Computed values

Task: estimate the PET-OMat-S (machine-learned potential) result for Co4HfZrSi4 [Cmmm] (+3.6% shear strain between [010] and [100]).
Answer: total energy per atom referenced to zero strain 5.704 meV atom⁻¹ and shear stress 3.747 GPa